Computed values

## MoN(0001)/w-GaN(0001)/MoN(0001) junction in short circuit with N termination of both electrodes, 8 cation layers, NiAs-type MoN pseudomorphic to the film, single ferroelectric domain, abrupt junctions
LDA on r2SCAN+rVV10 geometries results
remark: the same calculation in r2SCAN+rVV10 missed its lab check; an electrode reconstructed; carriers spilled into the film in r2SCAN+rVV10, so barriers and fields reflect a pinned band edge, not the interface; includes any change in the interface's bonding
ferroelectric modulation of the electron barrier height (polarisation away from minus towards the electrode): -2.17 eV